Calculated properties

With SevenNet-0 (machine-learned potential), we obtain for the strontium titanium niobium oxide Sr$_{2}$TiNbO$_{6}$ (P4/mmm, no. 123) a lowest zone-centre optic mode frequency (negative when imaginary) of 77.76 cm-1.
Calculations on the gallium aluminum oxide GaAlO$_{3}$ (R3m, no. 160) with MACE-MPA-0 (machine-learned potential) yield a lowest zone-centre optic mode frequency (negative when imaginary) of 165.1 cm-1.